Calculated properties

ordered In0.5Al0.5P0.5Sb0.5 (P3m1) | PET-OMAD-S (machine-learned potential) | shear modulus (VRH average): 26.60 GPa | Hill-averaged Young's modulus: 69.04 GPa | C11: 94.76 GPa | C12: 43.47 GPa | C13: 30.69 GPa | C33: 113.7 GPa
Sc2InN3 (scandium indium nitride) (I4/mmm) | TPSS (remark: doubtful) | hole effective mass (harmonic mean over directions): 0.487 m_e
InB3N4 (P-43m) | DFT-PBEsol | bulk modulus B: 277 GPa
B20 PtAl | DFT-PBE | density of states within about 0.2 eV of the Fermi energy: 0.167 states/eV per atom
BN (P-6m2), initially WC-type | GFN1-xTB (tight binding) | density of states within about 0.2 eV of the Fermi energy: 0.331 states/eV per atom | avg. Fermi velocity vF: 4.956 10⁵ m/s | energy relative to zinc blende: 2487 meV/atom
TaVC (P3m1) | TPSS | density of states within about 0.2 eV of the Fermi energy: 0.363 states/eV per atom | avg. Fermi velocity vF: 2.686 10⁵ m/s
fluorite CdF2 (Fm-3m), +1.6% biaxial strain in the (001) plane | DFT-PBEsol | elastic strain energy: 3.959 meV/atom | mean in-plane normal stress in the tension-positive convention: 3.049 GPa
ordered Hf0.5Ti0.5N (P4/mmm) | DFT-r2SCAN | theoretical energy gap: 0.00 eV
Hf-Ru compound HfRu3 (Pm-3m) | DFT (LDA) | average volume per atom: 14.5 Å³/atom
MgHgO2 (P-4m2) | MACE-MPA-0 (machine-learned potential) | average volume per atom: 15.0 Å³/atom
ScAlIn2 (P4/mmm) | PET-OMAD-S (machine-learned potential) | bulk modulus B: 69 GPa
cubic InP (F-43m), +0.75% biaxial strain parallel to (111) | Vashishta (force field) | elastic strain energy: 1.153 meV/atom | mean in-plane normal stress in the tension-positive convention: 0.965 GPa